First-principles data

When K3AuGe4 (Pmmn) is calculated with DFT-LDA, the computed band gap is 0.68 eV.